Simulation summary

[DFT (PBEsol)] NbAl3 (space group I4/mmm), D022 structure, in shear on (001) along [110], other stresses relaxed (remark: past the first instability in r2SCAN): true shear stress (at 21% shear strain) = 17.2 GPa, true shear stress (at 24.5% shear strain) = 17.6 GPa, true shear stress (at 28% shear strain) = 17.3 GPa, true shear stress (at 31.5% shear strain) = 16.9 GPa
[HSE06 on r2SCAN geometries] amorphous In-Ga oxide (In:Ga = 2:1), O atom (bonded to 3 In and 1 Ga; 3.64 Å from the defect) at an O vacancy (charge +2; the missing O was bonded to 4 In; nearest metals In at 2.2 Å, In at 2.3 Å, In at 2.3 Å, In at 2.5 Å and In at 3.6 Å) (remark: such values missed their lab check; a learned potential made the glass): quadrupole coupling C_Q of ¹⁷O = 1.68 MHz